Calculated properties

When Bi substituting for Sn (site 1 of 2) in Ge3Sn2SiN8 (Pm) (1 in 4) is calculated with PET-OMat-S (machine-learned potential), the substitution energy is 3.07 eV.